First-principles data

HfSSe in P3m1, #156, point defect Se_{S}[0], 27 atoms per supercell
functional: optB88-vdW
calculated width of the largest electronic gap close to EF: 0.591 eV
calculated ε(lowest unoccupied) − ε(highest occupied): 0.591 eV

Nb2Se3 in P21/m, #11, (010)-oriented surface, thickness t = 5.2 Å
functional: r²SCAN
electron affinity (EA): 4.45 eV

MnI2 in P-3m1, sheet, 3 layers
functional: r²SCAN
remark: not the ground state
largest single-site spin moment (m_max): 4.376 μB

EuMnO2 in R-3m, (11-20) surface, 3.4 Å film
functional: GGA-PBE
remark: not the ground state
surface energy: 0.56 J/m2